Calculations on an O atom (bonded to 2 In and 2 Zn; 3.19 Å from the defect) at interstitial H (charge -1; as a hydroxyl; nearest metals Zn at 2.5 Å, Zn at 2.5 Å, Zn at 2.6 Å, In at 2.6 Å and In at 2.6 Å) in amorphous In-Zn oxide (In:Zn = 1:1) with LAK on r²SCAN geometries (remark: such values missed their lab check; a learned potential made the glass; metals trap two of the electrons, and in HSE06 such forms are almost never as stable as charge +1) yield a C_Q (e²qQ/h) of ¹⁷O of -0.95 MHz.
Calculations on a Ga atom (bonded to 4 O at 1.83 to 1.88 Å) in non-crystalline Ga-Zn oxide of metal composition Ga:Zn = 1:1 (defect-free, quenched sample 1) with DFT (r2SCAN) (remark: such values missed their lab check; a learned potential made the glass) yield a nuclear quadrupole coupling constant C_Q of ⁷¹Ga of 20.5 MHz and a ηQ of 0.44.